tetragonal PtS by a thermal average over PBEsol's bands (fitted to HSE06's, with spin-orbit coupling) -> HSE06 conductivity effective mass of electrons 0.363 m_e, HSE06 hole conductivity mass m*$_{cond}$ 0.616 m_e
ScZrSe$_2$ (P$\bar{6}$m2) by PBEsol -> ΔE$_f$ -1.55 eV per atom
MgCu$_2$ Laves phase by r2SCAN -> ratio of the second-largest to the largest principal plasma energy 1, solar absorptivity of a planar surface 18 %, visible light transmittance of a film 10 nm thick 38 %, plasmonic quality factor −ε$_1$/ε$_2$ at 800 nm 5.16, reflectivity R(λ = 800 nm) 93 %, polarised reflectance contrast ΔR at 800 nm 0 points
Ti$_3$Nb$_3$W$_2$O$_{16}$ (C2/m) by optB86b-vdW -> crystallographic density D$_x$ 6.43 g/cm^3, total DOS at the Fermi energy 0.582 per eV per atom